DFT results

TaSn$_{2}$S$_{3}$TeSe$_{2}$ (Cm) by PET-OMAD-S (machine-learned potential) (remark: doubtful: it includes the strain energy of another functional's geometry) => ΔH$_{mix}$ relative to TaSn$_{2}$S$_{3}$Se$_{3}$ (Cm) and TaSn$_{2}$S$_{3}$Te$_{3}$ (Cm) -4.130 meV atom⁻¹